Task: estimate the r²SCAN+rVV10 result for a surface Ir atom (bonded to H and 9 Ir; 0.1 Å above the adsorbate-free surface's top heavy atom) beside intact adsorbed GaMe3 on bare Ir(111) surface (adsorbed at an areal density of 0.98/nm²) (remark: at best metastable, as a reacted form is lower).
Answer: bond distance R(Ir–H) 1.97 Å, shortest Ir-Ir bond distance 2.71 Å and max. Ir-Ir bond distance 2.74 Å